{"compound": "RbRaF6", "space_group": "P3", "method": "r²SCAN+SOC", "ΔE relative to the Pm-3 configuration [meV/atom]": -118.5}
{"compound": "vanadium chromium germanide (V6CrGe)", "space_group": "P-3", "method": "vdW-DF3-opt1", "remark": "doubtful: it includes the strain energy of another functional's geometry", "ΔE relative to the Pm-3 configuration [meV/atom]": -3.711}
{"compound": "intermetallic V6AlSn", "space_group": "P-3", "method": "HSE", "remark": "doubtful: it includes the strain energy of another functional's geometry", "ΔE relative to the Pm-3 configuration [meV/atom]": -35.35}
{"compound": "Cr6SnSi", "space_group": "P-3", "method": "HSE", "remark": "doubtful: it includes the strain energy of another functional's geometry", "ΔE relative to the Pm-3 configuration [meV/atom]": -19.20}